We ran r2SCAN on Li4TaO5 (I4/m, tetragonal) and found that its average Bader volume of Li is 2.9 Å^3, its average Bader volume of Ta is 8.8 Å^3 and its average Bader volume of O is 14.0 Å^3.
When AgWSbO6 (P-31c, trigonal) is calculated with r2SCAN, the average Bader volume of Ag is 18.9 Å^3, the average Bader volume of W is 8.8 Å^3, the average Bader volume of Sb is 9.2 Å^3 and the average Bader volume of O is 14.1 Å^3.
We ran r2SCAN on BaPdPtIn2 (P4/nmm, tetragonal) and found that its average Bader volume of Ba is 26.4 Å^3, its average Bader volume of Pd is 23.9 Å^3, its average Bader volume of Pt is 30.1 Å^3 and its average Bader volume of In is 21.3 Å^3.
We ran r2SCAN on Na4Pt3 (P6/mmm, hexagonal) and found that its average Bader volume of Na is 10.2 Å^3 and its average Bader volume of Pt is 31.1 Å^3.